Simulation summary

formula & space group & functional & result \\
\hline
SnAg$_{5}$Mg$_{2}$ & I4/mmm, #139 & DFT-r2SCAN & states at the Fermi level 0.28 per eV per atom \\
AlZnRhNi & F-43m, #216 & DFT-r2SCAN & electrons per atom (filled shells, Al 3p) 2.5; band centre from the Fermi level (filled shells, Al 3p) -4.39 eV \\
La4SiSbS2 & P2/m, monoclinic & r2SCAN+rVV10 & mean interband ε2 from 800 to 2500 nm 5.7 \\
InZnPdRh & Pmmm, #47 & DFT-r2SCAN & plasma frequency 4.90 eV; rms Fermi velocity 8.12 ×10⁵ m/s; resistivity times mean free path 17.3 ×10⁻¹⁶ Ω m²; lowest plasma frequency 4.36 eV; highest plasma frequency 5.80 eV; resistivity times mean free path along best axis 12.0 ×10⁻¹⁶ Ω m² \\